r²SCAN+rVV10 gives the reaction C8H17S* + H2 → OctSH + H* at a full inhibitor layer of 1-octanethiol (bound by OctSH → C8H17S* + ½ H2; 5.6 per nm²) on clean TiN (100) facet (slab cell with a surface area of 1.78 nm²) a H–S separation at the saddle point for the bond that forms of 1.46 Å, a H-H distance at the transition state, for a bond that the reaction breaks of 1.25 Å, a shorter of the two scissile sulfur–titanium bond distances at the transition state of 2.66 Å, a sulfur–titanium distance in the transition state for the longer of the two such bonds broken in the reaction of 2.67 Å, a lower bound for the imaginary normal-mode frequency of the first-order saddle point of 713 cm^-1 and a zero-point correction to the TS energy referenced to the separated reactants of 0.07 eV. r²SCAN+rVV10 predicts that the reaction C8H17S* + H* → OctSH at a full inhibitor layer of 1-octanethiol (bound by OctSH + OH* → C8H17S* + H2O; 4.2 per nm²) on amorphous HfO2 film surface with an areal OH density of 6.7/nm² (slab cell with a surface area of 1.19 nm²) (remark: one patch of a glass that a learned potential made) has a H–S separation at the saddle point for the bond that forms of 1.67 Å, a dTS(O–H) of the bond cleaved in the reaction of 1.26 Å, a dTS(S–Hf) of the bond cleaved in the reaction of 2.73 Å, a lower bound for the imaginary normal-mode frequency of the first-order saddle point of 1071 cm^-1 and a zero-point energy correction to the activation energy of -0.14 eV. r²SCAN+rVV10 gives the reaction C8H17S* + H2 → OctSH + H* at a full inhibitor layer of 1-octanethiol (bound by OctSH + OH* → C8H17S* + H2O; 4.5 per nm²) on amorphous Al2O3 film surface with an areal OH density of 7.2/nm² (slab cell with a surface area of 1.11 nm²) (remark: one patch of a glass that a learned potential made; the slab has a lower form) a H–S separation at the saddle point for the bond that forms of 1.64 Å, a H–Al separation at the saddle point for the bond that forms of 1.74 Å, a H-H distance at the transition state, for a bond that the reaction breaks of 1.01 Å, a dTS(S–Al) of the bond cleaved in the reaction of 2.80 Å, a lower bound for the imaginary normal-mode frequency of the first-order saddle point of 580 cm^-1 and a zero-point correction to the TS energy referenced to the separated reactants of 0.08 eV. r²SCAN+rVV10 predicts that the reaction C4H9S* + H* → BuSH at a full inhibitor layer of butanethiol (bound by BuSH + OH* → C4H9S* + H2O; 5.8 per nm²) on hexagonal-phase La2O3(0001) hydroxylated to 10.0 OH groups/nm² (slab cell with a surface area of 1.20 nm²) (remark: the slab has a lower form; the surface has many forms, and lower ones may exist) has a H–S separation at the saddle point for the bond that forms of 1.46 Å, a dTS(O–H) of the bond cleaved in the reaction of 1.53 Å, a smallest of the 3 scissile sulfur–lanthanum bond distances at the transition state of 3.29 Å, a longest of the 3 scissile S–La bond lengths in the TS geometry of 3.78 Å, a lower bound for the imaginary normal-mode frequency of the first-order saddle point of 391 cm^-1 and a zero-point energy correction to the activation energy of -0.13 eV.